Calculated properties

According to PBE+D3(BJ), TaMoS4 (P-6m2) (pressure: 3 GPa) has a change in volume of -4.660 %.
According to PBE+U, TiIrO3 (R3c) (pressure: 5 GPa) has a magnetic moment of 0.20 μB/atom.